Simulation summary

Task: estimate the LAK result for hexagonal ScTa2Zn6 [#191].
Answer: density of states within about 0.2 eV of the Fermi level 0.515 states/eV per atom

Task: estimate the GGA-PBEsol result for tetragonal TiWCN [#109].
Answer: density of states within about 0.2 eV of the Fermi level 0.480 states/eV per atom, shear modulus (Hill average) 175.8 GPa, Young's modulus (Hill average) 447.7 GPa, elastic constant C11 751.8 GPa, elastic constant C12 139.9 GPa and elastic constant C13 153.0 GPa

Task: estimate the r2SCAN+rVV10 result for Ti2Nb2Ru [R-3m].
Answer: density of states within about 0.2 eV of the Fermi level 1.098 states/eV per atom

Task: estimate the r2SCAN meta-GGA result for orthorhombic HfIrCu [#63].
Answer: density of states within about 0.2 eV of the Fermi level 0.545 states/eV per atom

Q: What does SCAN give for tetragonal MgCoB [#129]?
A: The density of states within about 0.2 eV of the Fermi level is 0.213 states/eV per atom.

Task: estimate the HSE06 hybrid DFT result for Ca2RhLiN [P4/mmm].
Answer: density of states within about 0.2 eV of the Fermi level 0.390 states/eV per atom, shear modulus (Hill average) 38.73 GPa, Young's modulus (Hill average) 97.46 GPa, elastic constant C11 109.9 GPa, elastic constant C12 10.86 GPa and elastic constant C13 41.41 GPa

Task: estimate the BLYP result for hexagonal YZrNi4Al2 [#187] (at the lattice parameters of ScZrNi4Al2).
Answer: density of states within about 0.2 eV of the Fermi level 0.720 states/eV per atom

Q: What does r2SCAN-L give for monoclinic ZrSnSe4 [#12]?
A: The density of states within about 0.2 eV of the Fermi level is 0.198 states/eV per atom.

Q: What does optB86b-vdW give for hexagonal RuGe2Al6 [#189]?
A: The density of states within about 0.2 eV of the Fermi level is 0.275 states/eV per atom.

Q: What does r2SCAN+SOC give for YAu5 [F-43m]?
A: The density of states within about 0.2 eV of the Fermi level is 0.498 states/eV per atom.

Task: estimate the rVV10 result for cubic aluminum monotelluride [#225].
Answer: density of states within about 0.2 eV of the Fermi level 0.477 states/eV per atom and mean Fermi velocity 9.246 10⁵ m/s

Task: estimate the rSCAN result for L12 Ni3Ge [#221] (-4.5% (111) biaxial strain) (remark: doubtful: the average over energy may be far from the value at the Fermi level itself, and can even change the other way).
Answer: density of states within about 0.2 eV of the Fermi level 0.516 states/eV per atom